compound & space group & system & method & remark & result & lab value \\
\hline
CdHgTe2 & P-4m2 & As substituting for Te, 1 in 16 & rev-vdW-DF2 & - & substitution energy E_sub 1.03 eV & - \\
ordered InSe0.5S0.5 (1 0 0) & Pmn21, no. 31 & film thickness 4.1 Å & SCAN & - & calculated Eg (direct) 1.509 eV & - \\
ordered In0.8Ga0.2As & Cm, no. 8 & neutral vacant arsenic site (Va_As) (next to 1 Ga and 3 In), supercell of 30 atoms & WC & doubtful & total spin moment per cell 0.302 μB; highest spin magnetic moment among all atomic sites 0.082 μB & - \\
CoAgAl2 & - & (110) film, about 8 Å thick (on the ordered crystal's own axes) & PBE & - & E_vac − EF 4.69 eV & - \\
PbSnSe2 (1 0 0) & P4/nmm, no. 129 & film thickness 4.3 Å & SevenNet-0 (machine-learned potential) & - & surface energy 0.13 J m-2 & - \\
BeZn2SSe2 (11-20) & P3m1, no. 156 & film thickness 3.8 Å & HSE06 & - & ionization potential 6.82 eV & - \\
TaInS2 (11-20) & P-6m2, no. 187 & film thickness 5.0 Å & PBEsol & - & E_vac − EF 4.10 eV & - \\
Ca2Pt3O8 & R-3m, no. 166 & - & PBE & - & bulk modulus 119 GPa & - \\
Ag2Cu & - & (0001) thin film, ≈13-Å-thick layer, film plane {111} in the underlying cubic frame & PBEsol & doubtful: the k-mesh, or the interpolation on it, may be too coarse & E_vac − EF 4.46 eV & - \\
hexagonal iron germanide & - & neutral interstitial germanium (Ge_i), supercell size: 36 atoms, chemical potential limit: Ge-rich & r²SCAN & doubtful: it includes the strain energy of another functional's geometry & E_form 1.19 eV & - \\
L12 PdAu3 & Pm-3m & (111) surface, 7.1 Å film & vdW-DF2 & doubtful: the reference from which the result counts may be unsound & surface energy 0.89 J m-2 & - \\
Ga2Al2P3Cl3 & C2, no. 5 & - & PBEsol & - & calculated Eg (direct) 1.171 eV & - \\
MnVO4 & P21/c, no. 14 & - & MACE-MPA-0 (machine-learned potential) & - & lowest ω_opt(Γ) (< 0 if imaginary) -189.1 cm⁻¹ & - \\
Nb3CN2 & P-6m2, no. 187 & - & r²SCAN & - & N(E) within ~0.4 eV of EF 0.402 states/eV per atom & - \\
YSc4InN6 & C2 & - & PBE & - & lattice constant a 5.652 Å; unit-cell parameter b 9.783 Å; unit cell dimension c 5.663 Å & - \\
antifluorite potassium hexachloroplatinate(IV) & Fm-3m, no. 225 & (1 1 1) facet, film thickness 11.5 Å & LDA & - & surface energy 0.20 J m-2 & - \\
Bi & - & (0001) film, about 8 Å thick, with Sn for the outermost Bi & WC & - & N(E) within ~0.2 eV of EF 0.786 states/eV per atom & - \\
TiNbCN & C2/m & - & r²SCAN & - & formation energy -1.25 eV/atom & - \\
YScN2 & P4/mmm, no. 123 & neutral vacant yttrium site (Va_Y), relative to the pure elements, supercell of 32 atoms & PET-OMat-S (machine-learned potential) & - & E_form 8.66 eV & - \\
ordered In0.2Ga0.4Al0.4Sb (11-20) & R3m, no. 160 & film thickness 6.7 Å & PBE+D3 & - & ionization potential 4.60 eV & - \\
chalcopyrite AGSe & I-42d, no. 122 & - & r²SCAN & - & lattice constant a 6.009 Å; unit cell dimension c 11.01 Å; density 5.604 g/cc; nearest-neighbor distance averaged over all atoms 2.480 Å; smallest interatomic separation 2.423 Å & a = 5.985, c = 10.9 Å (chalcopyrite, 298 K), density 5.7 g/cm³ (chalcopyrite, 298 K) \\
ordered Ge0.5Si0.5O2 & Cmmm, no. 65 & chlorine dopant on an oxygen site (Cl_O) (next to 1 Ge and 2 Si), 1 out of 16 & PBE+D3(BJ) & doubtful & total spin moment per cell 0.000 μB; highest spin magnetic moment among all atomic sites 0.000 μB & - \\
SnGeTe2 & P4/mmm & (110) surface, 6.1 Å film & LDA & doubtful: it includes the strain energy of another functional's geometry & surface energy 0.29 J m-2 & - \\
quartz (silica) & P3221, no. 154 & germanium dopant on a silicon site (Ge_Si), 1 out of 9 & HSE06@PBE & - & calculated largest gap near EF 7.036 eV; calculated highest occupied to lowest unoccupied eigenvalue gap 7.036 eV & undoped SiO2 (quartz, P3121): band gap 9.0 eV (approximate) \\